Computed values

compound	space group	system	functional	remark	result
CsCl-type RuAl	-	As dopant on a Ru site, 12.5% As	DFT-r2SCAN	doubtful: the k-mesh, or the interpolation on it, may be too coarse	density of states within about 0.4 eV of the Fermi level 0.520 states/eV per atom
monoclinic NiPd3Au3In2	Cm	-	DFT-r2SCAN	-	bulk modulus 153 GPa